Computed values

With r²SCAN+rVV10, we obtain for CdAsCl [P2₁/m] a mean Bader charge on cadmium atoms of 0.84 e, a mean Bader charge on arsenic atoms of -0.22 e and a mean Bader charge on chlorine atoms of -0.62 e. With r2SCAN, we obtain for Sn₂CaSrO₆ [Pmc2₁] an effective mass of electrons of 0.40 m_e. With HSE06, we obtain for CeAgGe [P63mc] a calculated E_gap of 0.00 eV. With r2SCAN, we obtain for GaPdSb [F4̄3m] a N(E_F) with SOC of 0.33 per eV per atom. Calculations on TiTaCo2 [P4/mmm] with r2SCAN yield a Ti 3d orbital occupancy per atom of 2.9, an occupied Ti 3d band center relative to the Fermi level of -2.23 eV, a Ta 5d orbital occupancy per atom of 4.2, an occupied Ta 5d band center relative to the Fermi level of -2.69 eV, a Co 3d orbital occupancy per atom of 7.7 and an occupied Co 3d band center relative to the Fermi level of -2.70 eV. With r2SCAN, we obtain for Al₂Pt₂Sr₃ [Pbcm] a worst-axis ρ_0λ of 79.6 ×10⁻¹⁶ Ω m². With r2SCAN, we obtain for ScYAs₂ [R3̄m] a CIELAB lightness L* of 69, a redness (a*) of 0.00, a color parameter b* of 1 and a C* of 1. Calculations on AgPd₄La₂P₃ [P4̄m2] with r2SCAN yield a density of states at the Fermi energy of 0.42 per eV per atom.